When the reaction Ru(tmm)(CO)3 → Ru(tmm)(CO)2* + CO (Ru(tmm)(CO)3 = tricarbonyl(trimethylenemethane)ruthenium) at a full inhibitor layer of acetic acid (bound by AcOH + OH* → C2H3O2* + H2O; 3.4 per nm²), less one molecule per cell, on amorphous SiO2 with 4.1 OH/nm² (in-plane cell area 1.45 nm², pressure of the gas 10 Pa) is calculated with transition-state theory on rev-vdW-DF2//r²SCAN+rVV10 (remark: not checked against measurements; one patch of a glass that a learned potential made; the slab has a lower form; with estimated vibrations), the log10 of the first-order rate constant for reaction of the adsorbed species, in s⁻¹, at 250 °C is -5.0.

When the reaction [C5H7O2]* + WF6 → F* + [C5H7O2]WF5 at a full inhibitor layer of acetylacetone (enol) (bound by Hacac + NH2* → C5H7O2* + NH3; 3.4 per nm²), less one molecule per cell, on amorphous Si3N4 with surface densities of 4.3 NH2 and 4.3 NH per nm² (in-plane cell area 1.16 nm², pressure of the gas 10 Pa) is calculated with transition-state theory on rev-vdW-DF2//r²SCAN+rVV10 (remark: not checked against measurements; from a constrained structure, not a true saddle; its edge-sharing tetrahedra may be unusually reactive; one patch of a glass that a learned potential made; the slab has a lower form; with estimated vibrations), the log10 of the first-order rate constant for reaction of the adsorbed species, in s⁻¹, at 400 °C is -6.6.

We ran transition-state theory on rev-vdW-DF2//r²SCAN+rVV10 on the reaction [C5H7O2]* + Ru(C6H6)(chd) → [C5H7O2]Ru(C6H6)* + chd (Ru(C6H6)(chd) = (benzene)(1,3-cyclohexadiene)ruthenium) at a full inhibitor layer of acetylacetone (enol) (bound by Hacac → C5H7O2* + ½ H2; 2.5 per nm²) on bare (0001) face of ruthenium (in-plane cell area 1.57 nm², pressure of the gas 10 Pa) (remark: not checked against measurements; from a constrained structure, not a true saddle; with estimated vibrations) and found that its log10 of the first-order rate constant for reaction of the adsorbed species, in s⁻¹, at 250 °C is -15.5.

We ran transition-state theory on optB88-vdW//r²SCAN+rVV10 on the reaction SiMe2(NMe2)2 → SiMe2(NMe2)* + NMe2* (SiMe2(NMe2)2 = bis(dimethylamino)dimethylsilane) on amorphous Al2O3 with 7.2 OH per nm² (1.11 nm² cell, gas at 10 Pa) (remark: r2SCAN+rVV10 missed its lab check on sticking probabilities; one patch of a glass that a learned potential made; other bonds change too; the saddle covers only part of the step; the slab has a lower form; with estimated vibrations) and found that its log10 of the first-order rate constant for reaction of the adsorbed species, in s⁻¹, at 250 °C is -5.2.

We ran transition-state theory on ωB97M-V//r²SCAN+rVV10 on the reaction O-H* + HfCp(NMe2)3 → O-Hf(C5H5)(NMe2)2* + HNMe2 (HfCp(NMe2)3 = (cyclopentadienyl)tris(dimethylamido)hafnium) at a full inhibitor layer of butanethiol (bound by BuSH + OH* → C4H9S* + H2O; 3.3 per nm²) on amorphous HfO2 with 6.7 OH/nm² (in-plane cell area 1.19 nm², pressure of the gas 10 Pa) (remark: not checked against measurements; one patch of a glass that a learned potential made; with estimated vibrations) and found that its log10 of the first-order rate constant for reaction of the adsorbed species, in s⁻¹, at 250 °C is -4.4.

We ran transition-state theory on rev-vdW-DF2//r²SCAN+rVV10 on the reaction Mo(NtBu)2(NMe2)2 → Mo(NtBu)(NMe2)2* + NtBu* (Mo(NtBu)2(NMe2)2 = bis(tert-butylimido)bis(dimethylamido)molybdenum) at a full inhibitor layer of 3-hexyne (bound by hexyne → C6H9* + ½ H2; 3.4 per nm²) on bare (110) face of tungsten (in-plane cell area 1.48 nm², pressure of the gas 10 Pa) (remark: not checked against measurements; from a constrained structure, not a true saddle; its electronic state is in doubt; with estimated vibrations) and found that its log10 of the first-order rate constant for reaction of the adsorbed species, in s⁻¹, at 250 °C is -63.6.